DFT results

## hexagonal Al2O3 (aluminum oxide) [P63/mmc, hexagonal], (10-10) slab, 7.8 Å slab
LDA results
remark: doubtful: it includes the strain energy of another functional's geometry
surface energy: 1.72 J/m²
observed: Al2O3 (phase not stated): mean surface energy = 0.905 J/m² (polycrystal)